crystal  system  method  remark  result
clean InN(11-20)  reaction Ga(CH3)3(g) → Ga(CH3)2* + CH3* (dissociative adsorption; Ga(CH3)2 goes to the N atom and CH3 to the In atom) at two bonded surface atoms (bare In and bare N), 1.40 nm² cell  transition-state theory on r2SCAN+rVV10  this method missed its lab check on barriers; a barrierless path may exist  log10 of the rate constant of crossing the barrier in s⁻¹ (from the adsorbed state, 400 °C) 12.0; log10 of the rate constant of crossing the barrier in s⁻¹ (from the adsorbed state, 550 °C) 12.2; log10 of the rate constant of crossing the barrier in s⁻¹ (from the adsorbed state, 700 °C) 12.4
a-Si3N4 with 4.3 NH2/nm² and 4.3 NH/nm²  etch step (*N)2SiF2 + HF(g) + H2O(g) → (*N)SiF3 + *NH + H2O(g) (HF breaking the Si-N back bond, with H2O as the proton's relay; once the site has reacted with 1 HF), at the Si that starts bonded to F at 1.59, F at 1.61, N at 1.73 and N at 1.75 Å, whose 1.73 Å bond breaks, 1.16 nm² cell  transition-state theory on HSE06-D3(BJ)//r2SCAN+rVV10  r2SCAN+rVV10 missed its lab check on barriers; a proton is already shared or passed in the adsorbed state; its edge-sharing tetrahedra may be unusually reactive; one patch of a glass that a learned potential made; one site of one small amorphous model; the surface is metastable, as it has a lower form  log10 of the rate constant of crossing the barrier in s⁻¹ (from the adsorbed state, 25 °C) -14.8; log10 of the rate constant of crossing the barrier in s⁻¹ (from the adsorbed state, 250 °C) -3.4; log10 of the rate constant of crossing the barrier in s⁻¹ (from the adsorbed state, 600 °C) 2.7
clean (110) surface of GaAs  reaction GaCl3(g) → GaCl2* + Cl* (dissociative adsorption; GaCl2 goes to the As atom and Cl to the Ga atom) at two bonded surface atoms (bare Ga and bare As), 1.35 nm² cell  transition-state theory on HSE06-D3(BJ)//r2SCAN+rVV10  r2SCAN+rVV10 missed its lab check on barriers  log10 of the rate constant of crossing the barrier in s⁻¹ (from the adsorbed state, 400 °C) 7.0; log10 of the rate constant of crossing the barrier in s⁻¹ (from the adsorbed state, 550 °C) 8.1; log10 of the rate constant of crossing the barrier in s⁻¹ (from the adsorbed state, 700 °C) 8.8
clean Ge(111)-2×2 adatom surface  reaction Si4H10(g) → Si2H5* + Si2H5* (dissociative adsorption; Si2H5 goes to the Ge rest atom and Si2H5 to the Ge adatom) at an adatom and the nearest rest atom (bare Ge and bare Ge), 1.66 nm² cell  transition-state theory on HSE06-D3(BJ)//r2SCAN+rVV10  r2SCAN+rVV10 missed its lab check on barriers  log10 of the rate constant of crossing the barrier in s⁻¹ (from the adsorbed state, 300 °C) 6.3; log10 of the rate constant of crossing the barrier in s⁻¹ (from the adsorbed state, 400 °C) 7.1; log10 of the rate constant of crossing the barrier in s⁻¹ (from the adsorbed state, 500 °C) 7.8